| Compound | Space group | System | Theory | Vacuum work function [eV] |
|---|---|---|---|---|
| Sc₂Ta₂C₃ (001) | C2/m, no. 12 | - | r2SCAN | 3.74 |
| Pt₅Ge (023) | C2/m, no. 12 | - | r2SCAN | 5.44 |
| ErNiGeSi₂ (131) | Cmmm, no. 65 | spin polarisation off | r2SCAN | 4.08 |
| YNiGa2 | Cmcm | (021) surface, no spin | r2SCAN | 3.58 |
| MoTe (213̄0) | P6₃/m, no. 176 | - | PBEsol | 4.89 |
| Ti₄Nb₃Mo₂ (023) | P1̄, no. 2 | - | r2SCAN | 4.52 |
| antiperovskite La₃AlN (110) | - | - | PBEsol | 2.21 |
| La₁₃Ga₂ (112̄) | P1̄, no. 2 | - | r2SCAN | 3.08 |
| TlCu₄Te₃ (101) | P4/mmm, no. 123 | - | r2SCAN | 4.48 |
| Nb5Te4 | I4/m | (100) surface | PBEsol | 4.05 |
| ThAs₂ (210) | Pnma, no. 62 | - | r2SCAN | 3.66 |
| Cu4Ag | P4/nmm | (001) surface | r2SCAN | 4.37 |
| Sm2Rh3Zn | R-3m | (01-15) surface | r2SCAN | 3.47 |
| LaCuSb₂ (111) | P4/nmm, no. 129 | - | r2SCAN+rVV10 | 3.81 |
| Ti₆PtBi (111) | Pm3̄, no. 200 | - | r2SCAN | 3.40 |
| V₃CrIr₄ (201) | P4/mmm, no. 123 | - | r2SCAN | 4.66 |
| Ti3Mn2Rh | P-3m1 | (01-14) surface | r2SCAN | 3.74 |
| BaPbP (111) | P4/nmm, no. 129 | - | r2SCAN | 3.34 |
| HfNb₂Re (111) | Fm3̄m, no. 225 | - | r2SCAN | 3.57 |
| MoCoP2 | P63/mmc | (11-28) surface, no spin | r2SCAN | 4.91 |
| γ-TiCu (110) | - | - | r2SCAN | 4.46 |
| Cu₁₁In₉ (114̄) | P2/m, no. 10 | - | r2SCAN | 4.38 |
| L12 MgAg₃ (111) | - | - | r2SCAN | 4.29 |
| GaPb2Sb | I-42d | (001) surface | r2SCAN+rVV10 | 3.80 |